{"formula": "Os4Nb3Ta2", "sg": "I4/mmm, tetragonal", "xc": "r2SCAN meta-GGA", "net magnetization [μB/atom]": 0.00}
{"formula": "Li2RbF3", "sg": "Cmc2_1, orthorhombic", "xc": "r2SCAN meta-GGA", "net magnetization [μB/atom]": 0.00}
{"formula": "AlNi2KO6", "sg": "C2/m, monoclinic", "xc": "r2SCAN+rVV10", "net magnetization [μB/atom]": 0.00}
{"formula": "BiPbRb", "sg": "C222_1, orthorhombic", "xc": "r2SCAN meta-GGA", "net magnetization [μB/atom]": 0.00}
{"formula": "Sc4Sr3O9", "sg": "R3, rhombohedral", "xc": "DFT (PBE)", "net magnetization [μB/atom]": 0.00}
{"formula": "magnesium silicide", "sg": "I4/mcm, tetragonal", "xc": "DFT (PBE)", "net magnetization [μB/atom]": 0.00}
{"formula": "Pd3Li2O7", "sg": "P3, trigonal", "xc": "r2SCAN meta-GGA", "net magnetization [μB/atom]": 0.00}
{"formula": "PdS2Cl6", "sg": "C2/m", "xc": "r2SCAN+rVV10", "net magnetization [μB/atom]": 0.00}